Calculated properties

When the (110) surface of Zr4CoAg (P4/mmm) (4.5 Å film) is calculated with PBEsol+DMFT, the largest lasting moment of a d shell in the paramagnet is 0.162 μB, the largest instantaneous moment of a d shell is 1.466 μB and the mass enhancement of the quasiparticles is 1.069. We ran TM on an Al2CuRu3(11-20) slab (P-3m1, no. 164) (8.4-Å-thick slab) and found that its density of states within about 0.2 eV of the Fermi level is 1.079 states/eV per atom. We ran PBEsol on a Va_Al^{×} center (site 2 of 4) in Al4In2P5Sb (Cm, no. 8) (36-atom supercell) (remark: doubtful: the moment doesn't fit the electron count, so bands are partly filled on this k-mesh) and found that its net spin moment of the cell is 0.776 μB and its largest spin moment on one atom is 0.177 μB. When a W_V center (site 1 of 3) in C3Ta2TiV3 (P3m1, no. 156) (site fraction 1/12) is calculated with WC, the density of states within about 0.4 eV of the Fermi level is 0.627 states/eV per atom. We ran r2SCAN+rVV10 on I substituting for Se in HfPtS2Se2 (P-3m1) (1 in 8) and found that its substitution energy is 0.89 eV. We ran r2SCAN+rVV10 on Br6GePb2 (P-31m, no. 162) and found that its hole mass (harmonic mean over directions) is 0.949 m_e. When a nanosheet of FI2KSn (P2_1/m, no. 11) (1 layer thick) is calculated with LDA, the electron affinity is 3.03 eV. We ran CAM-B3LYP on a Ga_As^{×} center (site 1 of 3) in Al3As3Ga5P5 (Pm, no. 6) (32-atom supercell) (remark: doubtful: the moment doesn't fit the electron count, so bands are partly filled on this k-mesh) and found that its computed widest gap near the Fermi level is 0.265 eV, its computed gap between filled and empty levels is 0.000 eV, its net spin moment of the cell is 1 μB and its largest spin moment on one atom is 0.146 μB. We ran SevenNet-0 (machine-learned potential) on a GaNiV4(100) slab (Cmmm, no. 65) (3.9-Å-thick slab) and found that its surface energy is 2.56 J/m2. When a Va_P^{×} center (9-fold site) in P4Ru6Sc (P-6m2, no. 187) (33-atom supercell, elemental reference states) is calculated with HSE06 (remark: doubtful: it includes the strain energy of another functional's geometry), the defect formation energy is 6.11 eV. We ran PBEsol on an Ag5ScY4(110) slab (P4/mmm, no. 123) (5.0-Å-thick slab) and found that its work function is 3.30 eV. When a Li_Ir center in B2 AlIr (Pm-3m, no. 221) (site fraction 1/16) is calculated with r2SCAN+SOC, the substitution energy is 0.72 eV. When the (100) surface of KBiO2 (C2/c) (6.4 Å film) is calculated with HSE06, the electron affinity is 2.17 eV. When a Se_O center (site 4 of 4) in BaCl2H2O7 (C2/c, no. 15) (site fraction 1/14) is calculated with PBEsol, the computed widest gap near the Fermi level is 2.424 eV and the computed gap between filled and empty levels is 2.424 eV. When Au2CuSn3 (C2/m) is calculated with r2SCAN, the lattice constant a is 13.07 Å, the lattice constant b is 4.306 Å, the lattice constant c is 9.159 Å, the density is 10.49 g/cm³, the mean distance to the nearest neighbour is 2.701 Å and the β of the conventional cell is 91.26 °. When a Cu_Ir center in IrRu5W2 (I4/mmm, no. 139) (site fraction 1/4) is calculated with HSE12s, the density of states within about 0.4 eV of the Fermi level is 0.582 states/eV per atom.